quartz (SiO2) (#154), B-S pair (B_Si–S_O), q = 0, point group C1
functional: HSE06 at r2SCAN's lattice
mean distance from B to 3 O neighbours (for the defect's B): 1.374 Å